Calculated properties

Crystal, Method, Calculated band gap [eV]
ThCr2Si2-type GdIr2Si2, r2SCAN, 0.00